Relaxed structures from a DFT study of As on Ga's site near the interface of Al2O3 on cation-terminated In0.5Ga0.5As(001)

They can include metastable forms and reference structures, such as a clean host or a free molecule. Learned potentials proposed many of the starting structures, and made any amorphous part.

A periodic cell (Al58As49Ga27H2In28O98, charge +1, net moment 1 μB), relaxed in r2SCAN:
262
Lattice="11.849 0 0 0 11.7451 0 0.4268 0.5867 31.418" pbc="T T T"
In 0.478 0.113 0.041
In 6.543 5.619 0.007
Ga 9.115 3.13 0.09
O 7.89 10.596 0.124
Ga 2.67 3.306 0.224
In 11.456 6.601 0.262
In 6.148 0.064 0.443
Ga 8.991 9.277 0.834
Ga 2.929 9.171 0.854
As 4.4 4.739 1.511
As 7.666 1.81 1.653
As 10.279 4.71 1.653
As 7.552 7.466 1.734
As 1.702 1.663 1.819
As 1.57 7.466 1.827
As 10.567 10.782 1.876
As 4.444 10.633 2.003
In 0.08 3.225 3.101
In 5.944 3.268 3.062
Ga 9.041 0.368 3.207
Ga 3.132 6.085 3.181
Ga 8.907 6.074 3.22
In 6.019 8.958 3.264
In 0.103 9.118 3.299
Ga 3.029 0.35 3.386
As 1.716 4.636 4.629
As 7.66 10.538 4.613
As 4.484 1.805 4.715
As 10.333 1.846 4.699
As 7.537 4.639 4.681
As 4.358 7.598 4.729
As 10.325 7.565 4.66
As 1.708 10.544 4.787
In 6.041 0.221 6.106
In 0.083 0.342 6.136
Ga 8.974 3.267 6.149
In 0.128 6.131 6.105
Ga 8.957 9.044 6.095
Ga 3.066 3.225 6.151
In 5.997 6.141 6.162
Ga 3.05 9.082 6.221
As 1.702 1.762 7.63
As 7.565 1.792 7.6
As 4.405 4.683 7.639
As 10.35 4.703 7.617
As 1.679 7.599 7.641
As 7.608 7.626 7.618
As 10.383 10.488 7.563
As 4.435 10.564 7.64
Ga 3.058 0.287 9.091
As 8.986 0.267 9.109
In 5.989 3.243 9.138
In 11.947 3.233 9.083
Ga 3.05 6.143 9.093
Ga 8.99 6.169 9.076
In 6.001 9.071 9.095
In 11.942 9.055 9.125
As 1.677 10.565 10.547
As 4.402 1.754 10.576
As 10.383 1.77 10.646
As 1.669 4.715 10.574
As 7.626 4.722 10.558
As 4.425 7.582 10.579
As 10.347 7.587 10.588
As 7.592 10.515 10.637
Ga 3.032 3.247 12.011
Ga 3.014 9.052 11.978
In 11.967 0.228 12.117
In 6.036 0.355 12.07
Ga 8.962 3.282 12.057
In 6.048 6.16 12.094
In 11.951 6.153 12.112
Ga 9.002 9.021 12.078
As 4.403 10.514 13.364
As 1.66 1.841 13.495
As 7.636 1.837 13.52
As 4.417 4.668 13.498
As 10.322 10.492 13.528
As 10.368 4.66 13.573
As 7.654 7.597 13.6
As 1.675 7.667 13.562
Ga 3.083 0.29 14.755
Ga 9 0.311 14.916
Ga 3.061 6.14 14.946
In 5.993 9.159 14.919
In 5.965 3.218 15.043
In 11.938 3.23 15.137
Ga 9.025 6.084 15.098
In 11.82 8.999 15.104
As 1.622 10.722 16.213
As 4.505 1.476 16.342
As 7.466 10.788 16.317
As 4.507 7.577 16.39
As 10.381 1.589 16.515
As 7.653 4.559 16.546
As 1.781 4.73 16.497
As 10.388 7.45 16.708
Ga 2.914 9.075 17.417
Ga 8.769 9.136 17.508
Ga 3.081 2.922 17.634
In 6.427 6.464 17.809
In 0.446 0.488 18.04
Ga 8.891 2.831 18.021
O 1.533 8.029 18.147
In 6.096 0.41 18.306
In 0.526 6.204 18.333
O 7.386 8.189 18.391
O 1.63 2.14 18.581
O 7.87 1.506 18.93
O 4.355 3.347 18.936
H 9.662 3.729 19.022
O 2.828 10.044 19.089
O 8.764 10.19 19.123
O 3.38 6.035 19.507
O 4.343 0.719 19.595
Al 1.37 9.006 19.592
O 5.747 10.275 19.671
O 0.752 4.634 19.771
Al 4.594 4.853 19.786
O 6.084 5.848 19.792
Al 7.241 9.319 19.768
O 11.516 9.348 19.828
O 11.688 11.774 19.964
Al 1.174 2.965 20.076
Al 10.214 10.659 20.133
Al 4.059 10.805 20.15
O 11.822 6.969 20.468
Al 4.401 2.26 20.579
Al 8.042 1.484 20.755
O 11.488 2.513 20.814
O 6.301 2.212 20.895
O 2.292 8.333 20.943
Al 3.124 6.825 20.997
O 9.605 0.502 21.118
O 2.628 2.939 21.085
O 7.221 8.225 21.195
Al 0.49 5.523 21.258
Al 11.032 8.351 21.335
O 4.781 4.035 21.37
Al 6.228 6.727 21.365
O 9.616 9.552 21.41
O 8.594 3.108 21.499
Al 11.451 0.863 21.647
O 3.223 10.625 21.799
Al 10.323 3.297 21.942
Al 6.737 3.698 21.909
O 7.372 11.93 21.917
O 2.156 5.671 21.994
O 4.579 6.937 21.984
O 4.334 1.204 22.168
O 10.989 4.918 22.236
O 1.282 0.931 22.386
Al 3.099 4.085 22.436
O 6.957 5.447 22.357
O 9.926 7.399 22.466
Al 8.524 8.562 22.496
O 0.367 9.061 22.516
Al 2.186 9.255 22.47
Al 6.013 1.092 22.61
Al 9.007 11.498 22.81
Al 2.904 12.11 22.819
O 10.889 11.447 23.035
O 11.041 2.314 23.239
O 6.546 2.702 23.357
Al 10.307 6.039 23.492
O 1.634 3.751 23.603
O 2.91 8.102 23.632
O 4.191 4.751 23.695
O 8.579 9.969 23.671
Al 1.079 2.062 23.793
Al 3.837 6.561 23.803
O 7.634 7.691 23.828
Al 11.835 10.227 23.817
O 8.858 1.175 23.949
Al 7.298 5.992 24.046
O 1.821 10.336 24.067
O 8.978 5.178 24.237
O 6.193 0.463 24.375
O 2.829 1.29 24.357
O 11.786 6.365 24.436
Al 7.352 1.783 24.606
Al 1.214 5.11 24.727
O 5.316 6.807 24.73
Al 10.342 1.672 24.892
Al 8.202 8.939 25.096
Al 2.432 8.983 25.097
O 12.121 1.45 25.231
Al 5.07 4.643 25.239
O 6.83 4.781 25.248
O 11.048 9.551 25.235
O 2.663 5.941 25.252
O 6.381 9.541 25.391
O 9.5 7.559 25.55
Al 8.565 4.137 25.704
Al 11.433 7.768 25.702
O 10.264 3.351 25.774
Al 6.101 11.221 25.848
Al 3.722 1.457 25.882
Al 5.425 8.155 25.891
O 4.658 3.018 25.965
O 7.853 2.518 26.076
O 1.274 8.312 26.214
O 3.758 8.753 26.216
O 9.776 0.492 26.266
O 1.064 4.301 26.307
O 4.597 11.796 26.541
O 8.617 9.693 26.697
Al 10.31 10.5 26.696
Al 0.767 1.043 26.838
O 4.563 5.352 26.904
Al 2.65 5.1 27.018
O 11.167 6.561 27.047
O 2.422 1.484 27.122
Al 11.445 3.66 27.082
Al 9.403 6.642 27.051
O 6.597 7.466 27.082
O 12.121 11.169 27.06
O 6.97 12.043 27.202
O 8.757 5.029 27.254
Al 8.485 1.263 27.359
Al 2.626 8.09 27.595
Al 4.888 3.655 27.734
O 11.578 2.066 27.869
O 1.947 6.446 27.983
Al 7.654 8.825 28.033
Al 5.626 6.323 28.124
O 3.133 3.804 28.21
O 10.843 9.443 28.21
Al 5.436 12.097 28.348
Al 12.135 6.199 28.442
O 4.191 7.554 28.408
O 6.083 9.704 28.448
O 4.941 2.085 28.471
O 8.848 2.648 28.543
O 6.301 4.603 28.475
O 8.887 7.45 28.466
Al 12.23 10.41 28.617
Al 8.046 4.204 28.715
O 11.768 4.489 28.683
O 1.979 9.517 28.69
Al 3.108 1.948 28.753
O 9.252 12.03 28.809
O 3.733 11.896 29.147
Al 10.558 1.416 29.214
Al 5.214 8.558 29.431
Al 10.013 8.463 29.457
O 8.457 9.484 29.528
O 6.205 7.104 29.745
O 11.456 7.174 29.677
O 11.76 11.771 29.715
Al 3.042 10.467 29.759
Al 8.088 11.144 29.777
O 6.536 12.021 29.827
O 1.749 2.132 29.922
Al 0.654 3.531 30.01
O 8.346 4.737 30.434
O 10.91 2.671 30.57
O 4.198 9.375 30.587
H 4.158 3.263 30.687
O 1.497 4.648 31.068
O 10.479 8.802 31.182
O 2.152 10.774 31.247

A periodic cell (Al58As49Ga27H2In28O98, charge -2), relaxed in r2SCAN:
262
Lattice="11.849 0 0 0 11.7451 0 0.4268 0.5867 31.418" pbc="T T T"
In 6.534 5.653 0.022
In 0.506 0.1 0.11
Ga 9.102 3.127 0.068
O 7.956 10.652 0.112
Ga 2.698 3.321 0.246
In 11.453 6.631 0.275
In 6.177 0.077 0.455
Ga 9.02 9.31 0.848
Ga 2.955 9.168 0.874
As 4.403 4.755 1.505
As 10.297 4.687 1.599
As 7.676 1.83 1.657
As 7.549 7.524 1.691
As 1.722 1.689 1.831
As 1.58 7.476 1.832
As 10.593 10.785 1.917
As 4.475 10.637 1.992
In 0.068 3.217 3.14
In 5.942 3.285 3.082
Ga 8.918 6.087 3.124
Ga 9.05 0.382 3.241
Ga 3.129 6.085 3.205
In 6.037 8.978 3.302
Ga 3.063 0.356 3.387
In 0.146 9.131 3.364
As 1.724 4.629 4.642
As 7.537 4.733 4.596
As 10.348 7.491 4.574
As 7.687 10.533 4.636
As 4.506 1.798 4.719
As 10.327 1.855 4.729
As 4.367 7.599 4.732
As 1.756 10.591 4.798
Ga 9.006 8.934 6.047
Ga 8.926 3.354 6.09
In 0.136 6.136 6.133
In 6.087 0.247 6.163
In 11.871 0.286 6.204
Ga 3.065 3.196 6.178
In 5.997 6.139 6.187
Ga 3.079 9.11 6.242
As 10.375 10.33 7.445
As 7.569 1.942 7.52
As 1.677 1.747 7.639
As 4.407 4.671 7.65
As 10.353 4.702 7.612
As 1.702 7.61 7.646
As 7.594 7.627 7.623
As 4.492 10.552 7.68
As 9.402 0.731 8.656
Ga 3.066 0.285 9.088
In 11.919 3.221 9.127
Ga 3.088 6.171 9.095
Ga 8.998 6.173 9.073
In 11.89 9.032 9.099
In 5.997 3.237 9.163
In 6.152 9.181 9.222
As 1.628 10.573 10.529
As 7.876 10.675 10.492
As 4.437 1.707 10.602
As 1.713 4.727 10.552
As 7.627 4.736 10.586
As 4.456 7.637 10.554
As 10.321 7.579 10.623
As 10.369 1.922 10.753
Ga 3.044 3.228 11.99
Ga 8.825 9.031 12.026
Ga 3.004 9.072 11.952
In 6.157 11.963 11.961
In 11.888 0.257 12.085
Ga 8.976 3.335 12.14
In 11.95 6.131 12.082
In 6.04 6.193 12.089
As 4.413 10.53 13.336
As 1.657 1.814 13.476
As 7.61 1.817 13.513
As 4.421 4.661 13.492
As 1.669 7.662 13.546
As 10.279 10.457 13.499
As 10.37 4.713 13.642
As 7.66 7.557 13.658
Ga 3.078 12.017 14.725
Ga 8.998 0.299 14.881
Ga 3.055 6.133 14.92
In 5.976 9.143 14.878
In 5.961 3.19 15.018
In 11.937 3.205 15.102
In 11.791 8.997 15.054
Ga 9 6.072 15.155
As 1.611 10.704 16.199
As 4.481 1.47 16.338
As 7.457 10.767 16.304
As 4.493 7.577 16.384
As 10.365 1.582 16.508
As 1.775 4.713 16.484
As 7.633 4.511 16.581
As 10.383 7.465 16.729
Ga 2.892 9.062 17.402
Ga 8.756 9.132 17.507
Ga 3.068 2.918 17.62
In 6.415 6.453 17.782
In 0.429 0.484 18.005
Ga 8.872 2.817 18.009
O 1.539 7.997 18.169
In 6.087 0.402 18.252
In 0.479 6.192 18.276
O 7.381 8.167 18.402
O 1.626 2.127 18.591
O 7.856 1.482 18.94
O 4.339 3.336 18.949
H 9.662 3.67 19.044
O 2.806 10.038 19.095
O 8.745 10.177 19.145
O 3.388 6.028 19.516
O 4.348 0.706 19.611
Al 1.363 8.99 19.59
O 5.719 10.236 19.692
O 0.741 4.639 19.766
Al 4.601 4.847 19.778
O 6.088 5.842 19.798
Al 7.219 9.305 19.759
O 11.512 9.345 19.843
O 11.679 11.768 19.958
Al 1.169 2.97 20.064
Al 10.206 10.651 20.123
Al 4.048 10.792 20.139
O 11.817 6.98 20.496
Al 4.392 2.256 20.564
Al 8.035 1.48 20.744
O 11.494 2.51 20.832
O 6.295 2.215 20.905
Al 3.122 6.825 20.993
O 2.289 8.333 20.955
O 9.602 0.506 21.12
O 2.616 2.941 21.089
Al 0.487 5.527 21.247
O 7.222 8.222 21.205
Al 11.032 8.357 21.346
O 4.776 4.038 21.374
Al 6.222 6.725 21.357
O 9.622 9.568 21.434
O 8.589 3.106 21.509
Al 11.456 0.844 21.614
O 3.216 10.632 21.809
Al 10.32 3.292 21.944
Al 6.732 3.703 21.905
O 7.37 11.933 21.92
O 2.153 5.673 21.999
O 4.575 6.942 21.989
O 4.326 1.223 22.176
O 10.984 4.918 22.232
O 1.273 0.933 22.389
Al 3.1 4.088 22.428
O 6.953 5.452 22.363
O 9.918 7.405 22.477
Al 8.519 8.568 22.497
O 0.365 9.064 22.532
Al 2.183 9.261 22.471
Al 6.009 1.104 22.595
Al 9.012 11.495 22.796
Al 2.901 12.124 22.815
O 10.896 11.458 23.034
O 11.036 2.348 23.269
O 6.542 2.71 23.357
Al 10.303 6.036 23.485
O 1.634 3.753 23.606
O 2.907 8.11 23.637
O 4.184 4.755 23.698
O 8.574 9.976 23.676
Al 1.058 2.071 23.786
Al 3.83 6.565 23.796
O 7.633 7.697 23.838
Al 11.834 10.237 23.822
O 8.867 1.169 23.94
Al 7.293 5.999 24.048
O 1.814 10.339 24.081
O 8.975 5.186 24.245
O 6.195 0.467 24.367
O 2.824 1.29 24.36
O 11.775 6.365 24.44
Al 7.362 1.78 24.584
Al 1.205 5.111 24.723
O 5.307 6.821 24.723
Al 10.336 1.683 24.9
Al 8.199 8.946 25.098
Al 2.422 8.983 25.1
O 12.118 1.449 25.231
Al 5.063 4.643 25.237
O 2.648 5.95 25.245
O 11.043 9.56 25.237
O 6.82 4.794 25.251
O 6.376 9.551 25.383
O 9.498 7.573 25.562
Al 8.557 4.146 25.716
Al 11.422 7.771 25.71
O 10.26 3.361 25.799
Al 6.112 11.233 25.846
Al 3.726 1.457 25.879
Al 5.42 8.166 25.885
O 7.858 2.523 26.042
O 4.655 3.021 25.961
O 1.264 8.315 26.218
O 3.75 8.754 26.217
O 9.773 0.502 26.267
O 1.06 4.298 26.303
O 4.604 11.799 26.533
O 8.609 9.709 26.691
Al 10.305 10.512 26.695
Al 0.777 1.039 26.831
O 4.546 5.359 26.889
Al 2.641 5.101 27.013
O 2.428 1.48 27.12
Al 11.45 3.654 27.097
O 11.16 6.557 27.054
Al 9.395 6.655 27.063
O 6.59 7.475 27.071
O 12.129 11.167 27.06
O 6.982 12.052 27.198
O 8.723 5.056 27.256
Al 8.484 1.299 27.371
Al 2.625 8.086 27.598
Al 4.874 3.66 27.734
O 11.579 2.049 27.864
O 1.937 6.445 27.978
Al 7.643 8.848 28.032
Al 5.611 6.338 28.12
O 3.124 3.803 28.198
O 10.842 9.445 28.194
O 4.183 7.552 28.407
O 6.058 9.712 28.415
Al 5.451 12.093 28.355
O 4.94 2.083 28.458
O 8.708 2.678 28.523
O 6.258 4.629 28.478
Al 12.128 6.196 28.455
O 8.878 7.477 28.467
Al 0.4 10.384 28.606
Al 7.996 4.239 28.725
O 11.773 4.482 28.687
O 1.994 9.51 28.689
Al 3.11 1.941 28.761
O 9.299 12.071 28.812
O 3.742 11.89 29.14
Al 10.678 1.334 29.252
Al 5.213 8.567 29.423
Al 10.009 8.484 29.458
O 8.455 9.527 29.503
O 6.216 7.127 29.725
O 11.451 7.19 29.672
O 11.821 11.721 29.731
Al 3.05 10.468 29.773
Al 8.13 11.19 29.786
O 6.557 12.021 29.821
O 1.734 2.108 29.9
Al 0.666 3.522 30.025
O 8.332 4.769 30.424
O 10.92 2.645 30.543
O 4.206 9.373 30.581
H 4.138 3.238 30.675
O 1.53 4.649 31.039
O 10.495 8.845 31.161
O 2.174 10.771 31.259

A periodic cell (Al58As49Ga27H2In28O98, charge -1, net moment 1 μB), relaxed in r2SCAN:
262
Lattice="11.849 0 0 0 11.7451 0 0.4268 0.5867 31.418" pbc="T T T"
In 6.532 5.638 0.015
In 0.472 0.11 0.069
Ga 9.106 3.135 0.085
O 7.928 10.638 0.108
Ga 2.679 3.32 0.232
In 11.452 6.621 0.266
In 6.163 0.075 0.447
Ga 9.003 9.302 0.836
Ga 2.933 9.178 0.859
As 4.392 4.752 1.504
As 10.283 4.706 1.619
As 7.665 1.826 1.658
As 7.536 7.514 1.695
As 1.691 1.683 1.809
As 1.572 7.477 1.824
As 10.574 10.786 1.898
As 4.451 10.643 1.99
In 0.065 3.228 3.12
In 5.928 3.279 3.077
Ga 8.898 6.097 3.149
Ga 9.039 0.378 3.23
Ga 3.124 6.091 3.195
In 6.021 8.982 3.286
In 0.114 9.12 3.331
Ga 3.024 0.36 3.368
As 1.707 4.643 4.633
As 7.526 4.716 4.611
As 10.327 7.516 4.605
As 7.658 10.552 4.629
As 4.457 1.805 4.702
As 10.321 1.865 4.712
As 4.356 7.608 4.73
As 1.727 10.565 4.782
Ga 8.983 8.993 6.048
In 6.065 0.293 6.131
Ga 8.932 3.352 6.097
In 0.125 6.139 6.128
In 11.918 0.326 6.154
Ga 3.046 3.217 6.166
In 5.99 6.146 6.178
Ga 3.068 9.107 6.242
As 7.585 1.907 7.505
As 10.407 10.379 7.472
As 4.395 4.677 7.642
As 10.355 4.699 7.617
As 1.687 7.611 7.647
As 7.605 7.635 7.615
As 1.672 1.765 7.652
As 4.478 10.574 7.653
As 8.843 11.804 8.853
Ga 3.062 0.282 9.088
In 6.025 3.242 9.109
Ga 3.031 6.124 9.093
Ga 8.989 6.166 9.073
In 11.927 9.053 9.133
In 11.861 3.165 9.159
In 6.024 9.073 9.159
As 4.446 1.733 10.564
As 10.237 1.704 10.602
As 1.659 4.676 10.557
As 7.636 4.722 10.573
As 4.397 7.564 10.574
As 10.344 7.571 10.61
As 1.654 10.583 10.555
As 7.634 10.402 10.72
In 6.089 0.295 12.044
Ga 3.044 3.216 11.99
Ga 9.039 3.28 12.047
Ga 3.001 9.055 11.968
In 11.891 0.292 12.058
In 11.954 6.12 12.103
In 6.046 6.158 12.085
Ga 8.963 8.948 12.148
As 4.398 10.514 13.359
As 1.658 1.813 13.478
As 7.65 1.836 13.503
As 4.419 4.649 13.49
As 10.329 10.475 13.524
As 10.366 4.673 13.614
As 1.671 7.652 13.558
As 7.649 7.525 13.674
Ga 3.069 12.016 14.742
Ga 9 0.297 14.891
Ga 3.062 6.124 14.93
In 5.989 9.149 14.898
In 5.973 3.187 15.015
In 11.949 3.211 15.108
In 11.813 8.99 15.089
Ga 9.021 6.044 15.15
As 1.617 10.706 16.219
As 4.492 1.467 16.335
As 7.466 10.773 16.311
As 4.502 7.571 16.385
As 10.376 1.585 16.506
As 1.78 4.715 16.491
As 7.633 4.515 16.576
As 10.383 7.45 16.728
Ga 2.908 9.062 17.413
Ga 8.769 9.135 17.511
Ga 3.079 2.918 17.622
In 6.425 6.458 17.792
In 0.432 0.489 18.021
Ga 8.885 2.822 18.013
O 1.542 8.006 18.164
In 6.092 0.408 18.271
In 0.492 6.197 18.294
O 7.386 8.177 18.398
O 1.632 2.131 18.586
O 7.866 1.493 18.936
O 4.348 3.341 18.944
H 9.673 3.69 19.033
O 2.82 10.036 19.097
O 8.753 10.185 19.141
O 3.39 6.033 19.513
O 4.346 0.712 19.606
Al 1.366 8.994 19.591
O 5.731 10.253 19.683
O 0.75 4.64 19.767
Al 4.601 4.851 19.78
O 6.09 5.845 19.796
Al 7.228 9.313 19.761
O 11.515 9.348 19.838
O 11.683 11.773 19.964
Al 1.174 2.97 20.065
Al 10.211 10.657 20.129
Al 4.054 10.798 20.144
O 11.819 6.978 20.488
Al 4.396 2.259 20.568
Al 8.039 1.484 20.747
O 11.493 2.514 20.819
O 6.299 2.215 20.901
Al 3.126 6.828 20.994
O 2.29 8.333 20.954
O 9.604 0.508 21.123
O 2.622 2.942 21.087
Al 0.492 5.528 21.25
O 7.223 8.226 21.201
Al 11.033 8.357 21.342
O 4.779 4.039 21.372
Al 6.226 6.728 21.359
O 9.623 9.566 21.429
O 8.592 3.11 21.503
Al 11.453 0.857 21.63
O 3.221 10.631 21.807
Al 10.323 3.296 21.936
Al 6.736 3.703 21.905
O 7.371 11.933 21.917
O 2.157 5.675 21.997
O 4.579 6.944 21.988
O 4.33 1.219 22.173
O 10.989 4.919 22.231
O 1.278 0.932 22.386
Al 3.102 4.089 22.429
O 6.956 5.452 22.359
O 9.92 7.405 22.472
Al 8.521 8.569 22.497
O 0.366 9.066 22.528
Al 2.184 9.261 22.472
Al 6.012 1.103 22.599
Al 9.008 11.499 22.803
Al 2.904 12.121 22.814
O 10.891 11.458 23.041
O 11.039 2.331 23.247
O 6.545 2.711 23.357
Al 10.307 6.038 23.483
O 1.634 3.754 23.603
O 2.907 8.109 23.636
O 4.187 4.757 23.695
O 8.572 9.976 23.675
Al 1.07 2.068 23.787
Al 3.832 6.566 23.797
O 7.63 7.697 23.833
Al 11.833 10.236 23.822
O 8.859 1.179 23.941
Al 7.3 5.997 24.044
O 1.816 10.341 24.077
O 8.978 5.184 24.238
O 6.192 0.468 24.368
O 2.825 1.294 24.356
O 11.78 6.367 24.436
Al 7.354 1.785 24.595
Al 1.209 5.112 24.723
O 5.305 6.815 24.73
Al 10.34 1.677 24.887
Al 8.196 8.944 25.097
Al 2.424 8.986 25.099
O 12.119 1.452 25.228
Al 5.067 4.652 25.236
O 6.826 4.792 25.247
O 2.654 5.946 25.249
O 11.042 9.556 25.236
O 6.373 9.547 25.385
O 9.495 7.567 25.556
Al 8.562 4.143 25.706
Al 11.424 7.771 25.704
O 10.26 3.356 25.777
Al 6.101 11.229 25.842
Al 3.721 1.462 25.878
Al 5.417 8.162 25.89
O 4.657 3.025 25.958
O 7.851 2.524 26.062
O 1.266 8.314 26.214
O 3.749 8.759 26.218
O 9.771 0.496 26.257
O 1.059 4.301 26.302
O 4.595 11.799 26.531
O 8.608 9.703 26.693
Al 10.303 10.508 26.695
Al 0.767 1.044 26.834
O 4.555 5.358 26.897
Al 2.643 5.104 27.014
O 11.161 6.56 27.047
O 2.421 1.487 27.117
Al 11.443 3.66 27.084
Al 9.397 6.649 27.056
O 6.592 7.471 27.074
O 12.12 11.171 27.058
O 6.971 12.05 27.193
O 8.744 5.04 27.253
Al 8.483 1.277 27.356
Al 2.619 8.091 27.596
Al 4.881 3.659 27.729
O 11.571 2.061 27.859
O 1.938 6.447 27.98
Al 7.644 8.836 28.031
Al 5.619 6.33 28.121
O 3.128 3.806 28.198
O 10.837 9.447 28.201
Al 5.439 12.095 28.347
Al 12.127 6.198 28.448
O 4.183 7.553 28.403
O 6.065 9.708 28.426
O 4.938 2.085 28.458
O 8.805 2.659 28.531
O 6.285 4.611 28.468
O 8.879 7.464 28.464
Al 12.229 10.407 28.615
Al 8.028 4.215 28.717
O 11.765 4.487 28.68
O 1.977 9.518 28.686
Al 3.105 1.949 28.753
O 9.267 12.042 28.794
O 3.733 11.895 29.137
Al 10.591 1.394 29.223
Al 5.207 8.563 29.424
Al 10.007 8.476 29.457
O 8.448 9.504 29.515
O 6.205 7.115 29.731
O 11.447 7.184 29.671
O 11.77 11.759 29.717
Al 3.039 10.471 29.761
Al 8.103 11.167 29.776
O 6.542 12.023 29.819
O 1.734 2.123 29.9
Al 0.654 3.528 30.014
O 8.335 4.749 30.425
O 10.908 2.664 30.555
O 4.194 9.377 30.578
H 4.14 3.252 30.675
O 1.51 4.655 31.041
O 10.488 8.833 31.166
O 2.152 10.779 31.244
